DFT results

bcc W(110)/W(110) interface with 3.5 × 10¹⁴ C atoms/cm² between the two sides, bottom-to-top order, close-packed directions parallel / DFT-r2SCAN (remark: this method missed its lab check; an idealized interface) / work of separation along the weakest cleavage plane: 6.05 J/m2
the fcc Ir(111) / 6.9 Si atoms per nm² / fcc Ir(111) junction, listed from the bottom up, close-packed rows parallel, the two leads aligned / DFT-PBEsol (remark: the same calculation in r2SCAN missed its lab check; an idealized interface) / work of separation along the weakest cleavage plane: 4.46 J/m2
Σ37 (610)[001] symmetric tilt grain boundary in fcc Al / DFT-PBEsol (remark: not checked against measurements) / work of separation into two free surfaces: 1.75 J/m2
[001] asymmetric tilt Σ5 (110)/(7-10) GB of fcc-Cu / DFT-PBEsol (remark: not checked against measurements; the cut leaves faces that lie above the crystal's plain ones) / work of separation into two free surfaces: 2.98 J/m2
Σ9 [1-10] ATGB with (771) and (-5-57) boundary planes in Rh (fcc) / DFT-PBEsol (remark: not checked against measurements) / work of separation into two free surfaces: 4.12 J/m2
the Σ33 (225)[1-10] symmetric tilt grain boundary in bcc Mo / DFT-PBEsol (remark: not checked against measurements) / work of separation into two free surfaces: 5.06 J/m2
the Σ9 (114)[1-10] symmetric tilt grain boundary in CsCl-type RuAl / DFT-r2SCAN (remark: not checked against measurements) / work of separation into two free surfaces: 3.77 J/m2